Computed values

- bare Mo(110), reaction C5H14NSi* → CH2* + C4H12NSi* at a full inhibitor layer of (dimethylamino)trimethylsilane (bound by SiMe3(NMe2) → SiC5H14N* + ½ H2; 2.0 per nm²), 1.54 nm² cell: r2SCAN+rVV10 dTS(Si–C) of the bond cleaved in the reaction 2.10 Å, lower bound on the imaginary frequency of the transition state 153 cm-1, zero-point energy (ZPE) correction to the activation barrier -0.04 eV
- clean ruthenium (0001) surface, reaction C7H15F3NSi* → CH2* + C6H13F3NSi* at a full inhibitor layer of (dimethylamino)dimethyl(3,3,3-trifluoropropyl)silane (bound by SiMe2(C2H4CF3)(NMe2) → SiC7H15NF3* + ½ H2; 1.9 per nm²), 1.57 nm² periodic slab model: r2SCAN+rVV10 dTS(Si–C) of the bond cleaved in the reaction 2.00 Å, lower bound on the imaginary frequency of the transition state 108 cm-1, zero-point energy (ZPE) correction to the activation barrier -0.03 eV